First-principles data

zinc-blende AlAs (F-43m); r2SCAN+rVV10; modulus of elasticity in shear: 45 GPa; tensile modulus: 112 GPa; vs expt.: shear modulus = 44 GPa, Young's modulus = 116 GPa
Cu₂NiTeO₆ (I2₁2₁2₁); r2SCAN+U+rVV10; maximum magnetic moment on an individual atom: 1.68 μB; volume magnetization μ0M: 0.11 T; FM stabilisation energy against the most favourable competing order: -10 meV per magnetic atom